Simulation summary

At the LAK on r2SCAN geometries level, a Zn atom (bonded to 4 O; 2.80 Å from the defect) at an O vacancy (charge +2; the missing O was bonded to 2 In and 1 Ga; nearest metals Ga at 2.0 Å, In at 2.4 Å, Zn at 2.8 Å, Ga at 2.8 Å and In at 2.8 Å) in amorphous InGaZnO$_4$ with a low mass density of 4.75 g cm⁻³ (remark: such values missed their lab check; a learned potential made the glass; includes a lasting rearrangement of the glass) shows a ⁶⁷Zn C_Q of 33.4 MHz.